First-principles data

Within PBEsol, Ru2NiAgAl6 (space group Amm2) is found to have a heat of formation of -0.47 eV atom⁻¹.

Within revTPSS, MgGa2Te4 (space group Ama2) (remark: doubtful: it includes the strain energy of another functional's geometry) is found to have a heat of formation of -0.44 eV atom⁻¹.

MgLuCu2 (space group Cmcm) was studied in MACE-MPA-0 (machine-learned potential), where its heat of formation equals -0.17 eV atom⁻¹.

Ag3SiTe4 (space group I-42m) was studied in PBEsol, where its heat of formation equals -0.02 eV atom⁻¹.